Relaxed structures from a DFT study of the ligand transfer F* + TiCl4 → Cl* + TiFCl3, which hands Cl to a top Al atom (originally bonded to 6 F; already with 2 Cl in place of as many F) on α-AlF3(01-12) at its sixfold site

They can include metastable forms and reference structures, such as a clean host or a free molecule. Learned potentials proposed many of the starting structures, and made any amorphous part.

A slab (Al48Cl6F142Ti), relaxed in r2SCAN+rVV10 with the first 56 atoms held:
197
Lattice="13.872 0 0 0.5614 13.8607 0 0 0 27.5" pbc="T T F"
F 6.68 0.451 6
F 13.616 0.451 6.001
F 3.353 3.916 6
F 10.285 3.914 6.001
F 6.958 7.379 6.001
F 13.898 7.383 6
F 3.633 10.847 6
F 10.57 10.849 6
F 1.965 0.369 7.363
F 8.901 0.369 7.363
F 3.991 1.794 7.396
F 10.927 1.794 7.397
F 5.574 3.834 7.363
F 12.509 3.834 7.362
F 0.663 5.26 7.395
F 7.6 5.259 7.396
F 2.246 7.3 7.363
F 9.181 7.299 7.362
F 4.272 8.725 7.396
F 11.207 8.725 7.395
F 5.854 10.765 7.363
F 12.791 10.765 7.363
F 0.944 12.19 7.396
F 7.88 12.19 7.396
Al 0.153 0.141 7.579
Al 7.089 0.141 7.579
Al 3.762 3.606 7.579
Al 10.697 3.606 7.58
Al 0.434 7.072 7.579
Al 7.37 7.071 7.579
Al 4.042 10.536 7.579
Al 10.978 10.537 7.579
Al 3.605 0.18 7.966
Al 10.541 0.18 7.967
Al 0.277 3.646 7.966
Al 7.214 3.645 7.967
Al 3.886 7.111 7.966
Al 10.822 7.111 7.965
Al 0.559 10.576 7.966
Al 7.494 10.576 7.966
F 6.93 1.913 8.076
F 13.866 1.913 8.076
F 2.002 3.298 8.083
F 8.938 3.297 8.086
F 3.603 5.378 8.076
F 10.539 5.378 8.075
F 5.611 6.763 8.085
F 12.546 6.763 8.082
F 7.211 8.843 8.075
F 14.147 8.843 8.077
F 2.283 10.227 8.084
F 9.219 10.228 8.083
F 3.883 12.308 8.076
F 10.819 12.308 8.077
F 5.891 13.693 8.084
F 12.827 13.693 8.084
F 4.121 3.35 9.448
F 11.061 3.355 9.435
F 0.81 6.808 9.42
F 7.746 6.809 9.424
F 4.425 10.256 9.413
F 11.346 10.273 9.441
F 8.04 13.726 9.414
F 1.072 13.747 9.454
F 3.287 0.623 9.6
F 10.255 0.578 9.621
F 6.902 4.081 9.609
F 13.849 4.069 9.611
F 3.573 7.522 9.619
F 10.51 7.54 9.618
F 7.188 11.01 9.613
F 14.115 10.999 9.616
F 4.575 12.401 10.831
F 5.475 0.604 10.853
F 0.675 2.006 10.909
F 7.615 2.014 10.857
F 2.137 4.062 10.917
F 9.059 4.08 10.902
F 4.267 5.475 10.933
F 11.211 5.49 10.881
F 5.732 7.532 10.881
F 12.665 7.541 10.882
F 0.952 8.947 10.874
F 7.88 8.952 10.876
F 2.415 10.993 10.866
F 9.352 10.999 10.918
F 11.5 12.4 10.905
F 12.402 0.593 10.992
Al 7.222 0.281 11.122
Al 0.545 7.21 11.136
Al 7.484 7.209 11.14
Al 4.162 10.668 11.122
Al 0.296 0.27 11.205
Al 3.879 3.732 11.2
Al 10.81 3.751 11.177
Al 11.105 10.667 11.171
Al 3.76 0.27 11.296
Al 0.408 3.747 11.336
Al 7.344 3.749 11.335
Al 0.701 10.671 11.349
Al 7.628 10.681 11.34
Al 10.679 0.269 11.362
Al 4.017 7.207 11.356
Al 10.956 7.205 11.363
F 3.501 2.01 11.629
F 10.389 2.03 11.569
F 5.603 3.396 11.587
F 12.532 3.411 11.589
F 7.088 5.514 11.61
F 14.023 5.517 11.594
F 2.261 6.895 11.618
F 9.2 6.894 11.616
F 3.771 8.978 11.609
F 10.708 8.973 11.643
F 12.822 10.34 11.623
F 5.875 10.354 11.602
F 7.375 12.448 11.609
F 14.33 12.423 11.63
F 2.593 13.777 11.599
F 9.487 13.801 11.605
F 6.96 0.749 12.876
F 10.551 4.247 12.903
F 7.187 7.686 12.878
F 14.102 7.689 12.869
F 10.818 11.133 12.942
F 3.863 11.15 12.862
F 0.098 0.68 12.959
F 0.799 3.508 13.033
F 7.676 3.452 13.045
F 3.646 4.129 12.964
F 4.788 13.795 12.995
F 11.334 6.931 13.092
F 4.412 6.96 13.073
F 1.113 10.396 13.068
F 7.99 10.409 13.059
F 11.54 13.749 13.107
F 11.26 2.136 13.885
F 2.243 0.67 14.37
F 4.333 2.079 14.386
F 12.672 4.133 14.397
F 0.975 5.633 14.352
F 7.855 5.611 14.379
F 2.393 7.616 14.419
F 4.568 9.077 14.398
F 6.012 11.053 14.431
F 12.95 11.059 14.368
F 1.281 12.529 14.433
F 8.245 12.557 14.375
Al 7.371 0.422 14.519
F 5.736 4.12 14.466
Al 7.584 7.343 14.526
Al 0.654 7.358 14.511
F 9.331 7.548 14.479
F 11.538 9.021 14.477
Al 4.267 10.797 14.504
F 9.125 0.728 14.598
Al 10.951 3.781 14.598
Al 11.227 10.733 14.586
Al 3.976 0.348 14.736
Al 0.5 0.419 14.688
Al 4.009 3.84 14.697
Al 10.953 0.639 14.809
Al 0.542 3.905 14.836
F 9.24 3.504 14.912
Al 7.485 3.869 14.879
Al 11.104 7.249 14.946
Al 4.153 7.326 14.903
Al 0.841 10.802 14.895
Al 7.785 10.786 14.88
F 12.647 0.132 15.018
F 0.232 2.131 15.023
F 2.311 3.483 15.016
F 9.55 10.378 15.011
F 5.732 0.029 15.065
F 7.146 2.046 15.134
F 3.797 5.557 15.096
F 5.957 7.013 15.102
F 12.919 6.976 15.108
F 0.505 9.003 15.117
F 7.432 8.996 15.127
F 2.653 10.486 15.109
F 4.149 12.467 15.097
F 10.779 5.465 15.173
Cl 11.054 12.503 15.991
F 3.739 0.718 16.434
F 0.332 4.333 16.437
Cl 11.103 2.16 16.531
F 7.314 4.264 16.489
F 10.839 7.689 16.53
F 3.884 7.77 16.485
F 0.52 11.186 16.483
F 7.544 11.265 16.457
Cl 1.026 0.297 17.087
Cl 4.244 3.404 17.135
Ti 2.768 1.719 17.853
Cl 1.438 3.044 18.906
Cl 3.746 0.687 19.464

A slab (Al48Cl6F142Ti), relaxed in r2SCAN+rVV10 with the first 56 atoms held:
197
Lattice="13.872 0 0 0.5614 13.8607 0 0 0 27.5" pbc="T T F"
F 6.68 0.451 6
F 13.616 0.451 6.001
F 3.353 3.916 6
F 10.285 3.914 6.001
F 6.958 7.379 6.001
F 13.898 7.383 6
F 3.633 10.847 6
F 10.57 10.849 6
F 1.965 0.369 7.363
F 8.901 0.369 7.363
F 3.991 1.794 7.396
F 10.927 1.794 7.397
F 5.574 3.834 7.363
F 12.509 3.834 7.362
F 0.663 5.26 7.395
F 7.6 5.259 7.396
F 2.246 7.3 7.363
F 9.181 7.299 7.362
F 4.272 8.725 7.396
F 11.207 8.725 7.395
F 5.854 10.765 7.363
F 12.791 10.765 7.363
F 0.944 12.19 7.396
F 7.88 12.19 7.396
Al 0.153 0.141 7.579
Al 7.089 0.141 7.579
Al 3.762 3.606 7.579
Al 10.697 3.606 7.58
Al 0.434 7.072 7.579
Al 7.37 7.071 7.579
Al 4.042 10.536 7.579
Al 10.978 10.537 7.579
Al 3.605 0.18 7.966
Al 10.541 0.18 7.967
Al 0.277 3.646 7.966
Al 7.214 3.645 7.967
Al 3.886 7.111 7.966
Al 10.822 7.111 7.965
Al 0.559 10.576 7.966
Al 7.494 10.576 7.966
F 6.93 1.913 8.076
F 13.866 1.913 8.076
F 2.002 3.298 8.083
F 8.938 3.297 8.086
F 3.603 5.378 8.076
F 10.539 5.378 8.075
F 5.611 6.763 8.085
F 12.546 6.763 8.082
F 7.211 8.843 8.075
F 14.147 8.843 8.077
F 2.283 10.227 8.084
F 9.219 10.228 8.083
F 3.883 12.308 8.076
F 10.819 12.308 8.077
F 5.891 13.693 8.084
F 12.827 13.693 8.084
F 11.073 3.35 9.431
F 0.808 6.81 9.426
F 7.747 6.816 9.42
F 4.418 10.269 9.419
F 11.344 10.266 9.44
F 1.089 13.732 9.419
F 8.019 13.744 9.436
F 4.122 3.36 9.453
F 3.306 0.611 9.613
F 10.238 0.582 9.612
F 6.884 4.071 9.599
F 13.859 4.075 9.617
F 3.572 7.526 9.617
F 10.51 7.535 9.619
F 7.191 10.98 9.619
F 14.112 11 9.616
F 5.473 0.608 10.92
F 12.392 0.59 10.909
F 0.676 2.016 10.867
F 7.613 2.011 10.923
F 2.137 4.076 10.94
F 9.068 4.078 10.862
F 4.274 5.487 10.931
F 11.217 5.481 10.884
F 12.666 7.532 10.881
F 5.733 7.552 10.887
F 7.884 8.94 10.916
F 0.944 8.95 10.889
F 2.406 11.004 10.874
F 9.348 10.98 10.926
F 4.563 12.412 10.866
F 11.504 12.389 10.891
Al 0.283 0.28 11.132
Al 0.544 7.207 11.144
Al 7.483 7.206 11.139
Al 4.157 10.678 11.133
Al 7.22 0.261 11.175
Al 3.885 3.743 11.206
Al 10.816 3.742 11.173
Al 11.099 10.661 11.169
Al 3.752 0.282 11.343
Al 10.677 0.259 11.343
Al 7.348 3.757 11.298
Al 0.695 10.68 11.349
Al 0.416 3.746 11.359
Al 4.015 7.22 11.355
Al 10.957 7.197 11.359
Al 7.622 10.669 11.36
F 3.488 2.034 11.626
F 10.394 2.023 11.563
F 5.614 3.408 11.605
F 12.538 3.403 11.596
F 7.074 5.519 11.565
F 14.026 5.511 11.618
F 2.259 6.897 11.618
F 9.201 6.878 11.61
F 3.753 8.986 11.602
F 10.713 8.963 11.646
F 5.867 10.341 11.608
F 12.817 10.345 11.625
F 7.366 12.417 11.601
F 14.32 12.443 11.617
F 2.557 13.807 11.596
F 9.504 13.771 11.586
F 7.019 0.611 12.931
F 13.872 0.76 12.864
F 10.555 4.229 12.908
F 7.186 7.599 12.906
F 14.089 7.679 12.879
F 3.859 11.148 12.872
F 10.808 11.129 12.941
F 7.755 3.624 13.003
F 3.653 4.157 12.964
F 0.793 3.467 13.074
F 11.342 6.918 13.086
F 4.406 6.989 13.069
F 1.092 10.42 13.071
F 7.972 10.403 13.087
F 11.576 13.743 13.083
F 4.691 13.847 13.051
F 11.266 2.124 13.875
F 2.161 0.666 14.405
F 4.319 2.138 14.406
F 12.693 4.073 14.445
F 5.765 4.243 14.445
F 0.948 5.625 14.404
F 9.319 7.528 14.414
F 2.367 7.63 14.406
F 4.544 9.101 14.405
F 12.932 11.053 14.375
F 1.232 12.566 14.428
Al 0.434 0.448 14.503
F 9.128 0.76 14.527
Al 0.633 7.353 14.525
F 11.526 9.011 14.477
Al 4.252 10.828 14.525
F 6.003 11.056 14.48
F 8.26 12.523 14.468
Al 10.963 3.758 14.606
Al 7.573 7.357 14.57
Al 11.21 10.725 14.584
Al 7.359 0.389 14.668
Al 4.025 3.879 14.695
F 7.858 5.612 14.745
Al 10.921 0.63 14.788
F 7.008 2.119 14.789
Al 7.483 3.838 14.781
Al 3.916 0.398 14.869
F 9.225 3.502 14.929
Al 0.57 3.878 14.92
Al 11.086 7.24 14.927
Al 4.124 7.363 14.897
Al 0.824 10.803 14.899
Al 7.776 10.794 14.926
F 5.673 0.009 15.023
F 12.646 0.159 15.021
F 9.548 10.36 15.034
F 2.339 3.54 15.072
F 3.777 5.6 15.071
F 5.928 7.046 15.109
F 12.894 6.982 15.126
F 0.481 9.006 15.126
F 2.621 10.49 15.098
F 4.097 12.467 15.116
F 0.289 2.063 15.157
F 10.782 5.446 15.157
F 7.439 8.992 15.16
Cl 11.043 12.518 15.973
F 3.678 0.768 16.48
Cl 11.087 2.169 16.518
F 7.273 3.752 16.534
F 0.313 4.308 16.508
F 10.755 7.659 16.505
F 3.852 7.789 16.485
F 0.511 11.228 16.477
F 7.548 11.195 16.525
Cl 7.628 0.7 17.127
Cl 4.486 3.639 17.115
Ti 6.359 2.513 17.911
Cl 5.167 1.263 19.212
Cl 7.461 3.588 19.423

A slab (Al48Cl6F142Ti), relaxed in r2SCAN+rVV10 with the first 56 atoms held:
197
Lattice="13.872 0 0 0.5614 13.8607 0 0 0 27.5" pbc="T T F"
F 6.68 0.451 6
F 13.616 0.451 6.001
F 3.353 3.916 6
F 10.285 3.914 6.001
F 6.958 7.379 6.001
F 13.898 7.383 6
F 3.633 10.847 6
F 10.57 10.849 6
F 1.965 0.369 7.363
F 8.901 0.369 7.363
F 3.991 1.794 7.396
F 10.927 1.794 7.397
F 5.574 3.834 7.363
F 12.509 3.834 7.362
F 0.663 5.26 7.395
F 7.6 5.259 7.396
F 2.246 7.3 7.363
F 9.181 7.299 7.362
F 4.272 8.725 7.396
F 11.207 8.725 7.395
F 5.854 10.765 7.363
F 12.791 10.765 7.363
F 0.944 12.19 7.396
F 7.88 12.19 7.396
Al 0.153 0.141 7.579
Al 7.089 0.141 7.579
Al 3.762 3.606 7.579
Al 10.697 3.606 7.58
Al 0.434 7.072 7.579
Al 7.37 7.071 7.579
Al 4.042 10.536 7.579
Al 10.978 10.537 7.579
Al 3.605 0.18 7.966
Al 10.541 0.18 7.967
Al 0.277 3.646 7.966
Al 7.214 3.645 7.967
Al 3.886 7.111 7.966
Al 10.822 7.111 7.965
Al 0.559 10.576 7.966
Al 7.494 10.576 7.966
F 6.93 1.913 8.076
F 13.866 1.913 8.076
F 2.002 3.298 8.083
F 8.938 3.297 8.086
F 3.603 5.378 8.076
F 10.539 5.378 8.075
F 5.611 6.763 8.085
F 12.546 6.763 8.082
F 7.211 8.843 8.075
F 14.147 8.843 8.077
F 2.283 10.227 8.084
F 9.219 10.228 8.083
F 3.883 12.308 8.076
F 10.819 12.308 8.077
F 5.891 13.693 8.084
F 12.827 13.693 8.084
F 4.137 3.339 9.418
F 11.062 3.358 9.438
F 0.809 6.8 9.421
F 7.748 6.809 9.423
F 4.426 10.264 9.418
F 11.348 10.27 9.439
F 8.028 13.73 9.416
F 1.066 13.747 9.46
F 3.307 0.604 9.616
F 10.259 0.581 9.618
F 6.899 4.084 9.608
F 13.841 4.057 9.617
F 3.572 7.538 9.615
F 10.517 7.538 9.621
F 7.191 11.008 9.613
F 14.106 11.007 9.607
F 5.47 0.61 10.886
F 0.673 2.002 10.919
F 7.602 2.02 10.857
F 2.127 4.061 10.866
F 9.059 4.082 10.908
F 4.27 5.486 10.881
F 11.216 5.488 10.884
F 5.736 7.538 10.881
F 12.672 7.533 10.894
F 0.949 8.937 10.853
F 7.886 8.952 10.872
F 2.416 10.987 10.86
F 9.356 10.998 10.921
F 4.581 12.405 10.87
F 11.501 12.396 10.901
F 12.4 0.584 11.006
Al 7.214 0.282 11.129
Al 3.872 3.739 11.134
Al 0.55 7.199 11.137
Al 7.489 7.212 11.139
Al 4.167 10.673 11.131
Al 0.296 0.266 11.217
Al 10.813 3.75 11.184
Al 11.106 10.665 11.168
Al 7.342 3.752 11.333
Al 4.023 7.212 11.35
Al 0.701 10.664 11.315
Al 7.63 10.681 11.341
Al 3.76 0.275 11.351
Al 10.672 0.267 11.358
Al 0.413 3.737 11.354
Al 10.959 7.201 11.366
F 3.494 2.036 11.617
F 10.386 2.031 11.563
F 5.587 3.421 11.587
F 12.537 3.409 11.606
F 7.087 5.518 11.607
F 14.035 5.508 11.608
F 2.269 6.891 11.614
F 9.203 6.893 11.617
F 3.772 8.978 11.615
F 10.714 8.971 11.644
F 5.879 10.345 11.605
F 12.826 10.334 11.615
F 7.374 12.444 11.61
F 14.334 12.408 11.634
F 2.588 13.777 11.604
F 9.481 13.797 11.584
F 6.98 0.747 12.88
F 3.576 4.21 12.869
F 10.563 4.251 12.911
F 7.192 7.687 12.877
F 14.123 7.68 12.878
F 3.858 11.142 12.873
F 10.843 11.129 12.946
F 0.1 0.677 12.967
F 7.674 3.458 13.041
F 1.109 10.334 13.027
F 0.835 3.498 13.059
F 11.338 6.927 13.095
F 4.413 6.954 13.074
F 8.004 10.402 13.054
F 11.49 13.744 13.101
F 4.753 13.845 13.06
F 11.226 2.131 13.876
F 2.212 0.622 14.401
F 4.314 2.144 14.377
F 5.717 4.131 14.434
F 12.693 4.084 14.427
F 0.983 5.609 14.384
F 7.848 5.611 14.369
F 2.402 7.596 14.426
F 4.566 9.086 14.43
F 12.966 11.018 14.415
F 6.024 11.058 14.405
F 1.235 12.472 14.36
F 8.249 12.55 14.373
Al 7.347 0.416 14.533
Al 3.985 3.877 14.516
Al 0.666 7.329 14.52
Al 7.588 7.342 14.527
F 9.337 7.536 14.491
F 11.542 9.011 14.47
Al 4.284 10.819 14.518
F 9.105 0.715 14.637
Al 10.961 3.772 14.607
Al 11.216 10.718 14.592
Al 0.484 0.376 14.706
Al 10.924 0.639 14.8
Al 0.864 10.76 14.788
F 12.606 0.114 14.942
Al 3.942 0.4 14.898
F 9.24 3.521 14.924
Al 0.572 3.865 14.903
Al 7.479 3.866 14.873
Al 11.11 7.24 14.95
Al 4.166 7.327 14.916
Al 7.783 10.79 14.874
F 9.546 10.361 15.006
F 5.732 0.029 15.07
F 0.276 2.096 15.076
F 7.137 2.06 15.114
F 2.38 3.535 15.098
F 3.839 5.534 15.118
F 5.96 7.017 15.106
F 12.93 6.979 15.111
F 0.525 8.998 15.133
F 7.433 8.995 15.118
F 2.636 10.475 15.069
F 10.805 5.46 15.18
F 4.15 12.448 15.154
Cl 11.063 12.475 15.999
F 3.751 0.841 16.489
Cl 11.106 2.137 16.526
F 0.332 4.325 16.485
F 7.26 4.274 16.471
F 10.862 7.7 16.53
F 3.871 7.751 16.498
F 0.589 11.197 16.451
F 7.547 11.25 16.454
Cl 0.818 0.056 17.022
Cl 2.75 10.423 18.287
Ti 1.164 11.919 18.302
Cl 13.133 11.137 19.025
Cl 1.756 13.062 20.058
